Relaxed structures from a DFT study of the reaction WF6* → WF5* + F* on Si-terminated tetragonal WSi2(112) precovered with 7.2 H per nm²

They can include metastable forms and reference structures, such as a clean host or a free molecule. Learned potentials proposed many of the starting structures, and made any amorphous part.

A slab (H9Si60W24), relaxed in rev-vdW-DF2 with the first 48 atoms held:
93
Lattice="12.8777 0 0 -3.2607 9.6582 0 0 0 27.5" pbc="T T F"
Si 3.079 3.092 6
Si 9.518 3.092 6
Si -0.154 6.311 6
Si 6.285 6.311 6
Si 3.051 9.531 6
Si 9.49 9.531 6
Si 5.51 2.3 6.67
Si 11.949 2.3 6.67
Si 2.276 5.519 6.67
Si 8.715 5.519 6.67
Si -0.957 8.739 6.67
Si 5.482 8.739 6.67
W 1.479 1.485 7.322
W 7.918 1.485 7.322
W 4.685 4.705 7.322
W 11.124 4.705 7.322
W 1.451 7.924 7.322
W 7.89 7.924 7.322
Si 3.887 0.671 7.973
Si 10.326 0.671 7.973
Si 0.654 3.89 7.973
Si 7.093 3.89 7.973
Si 3.86 7.109 7.973
Si 10.299 7.109 7.973
Si 3.085 3.098 8.643
Si 9.524 3.098 8.643
Si -0.148 6.317 8.643
Si 6.29 6.317 8.643
Si 3.057 9.537 8.643
Si 9.496 9.537 8.643
W 5.493 2.283 9.294
W 11.932 2.283 9.294
W 2.26 5.503 9.294
W 8.699 5.503 9.294
W -0.973 8.722 9.294
W 5.465 8.722 9.294
Si 1.462 1.468 9.946
Si 7.901 1.468 9.946
Si 4.668 4.688 9.946
Si 11.107 4.688 9.946
Si 1.435 7.907 9.946
Si 7.874 7.907 9.946
Si 3.893 0.676 10.616
Si 10.332 0.676 10.616
Si 0.66 3.896 10.616
Si 7.099 3.896 10.616
Si 3.866 7.115 10.616
Si 10.304 7.115 10.616
W 3.083 3.078 11.301
W 9.509 3.085 11.3
W -0.162 6.317 11.326
W 6.284 6.306 11.302
W 3.046 9.521 11.308
W 9.48 9.515 11.299
Si -1.005 8.766 11.828
Si 5.506 2.299 11.885
Si 11.928 2.296 11.879
Si 2.277 5.504 11.892
Si 8.701 5.514 11.891
Si 5.478 8.736 11.891
Si 1.488 1.446 12.732
Si 11.104 4.658 12.735
Si 1.516 7.881 12.698
Si 7.921 1.458 12.782
Si 4.681 4.666 12.785
Si 7.882 7.893 12.772
W 3.916 0.707 13.228
W 10.351 0.689 13.244
W 0.686 3.909 13.174
W 7.104 3.903 13.232
W 3.882 7.121 13.238
W 10.312 7.118 13.245
Si 3.071 3.027 13.901
Si 9.533 3.04 13.896
Si 6.308 6.255 13.889
Si 9.499 9.447 13.913
Si 3.085 9.483 13.897
Si -0.168 6.12 13.955
Si -0.5 8.413 14.176
Si -0.538 2.117 14.356
Si 5.768 2.125 14.514
Si 2.584 5.306 14.516
Si 8.965 5.328 14.514
Si 5.746 8.555 14.513
H 3.686 0.237 14.965
H 10.261 0.408 14.975
H 7.005 3.644 14.962
H 10.246 6.83 14.973
H 3.783 6.868 14.969
H 5.632 2.128 16.008
H 2.429 5.316 16.009
H 8.82 5.347 16.007
H 5.609 8.562 16.007
